Calculated properties

[GGA-PBEsol] schiavinatoite (BNbO4), (110) surface, 6.7 Å film: E_vac − E_VBM = 7.9 eV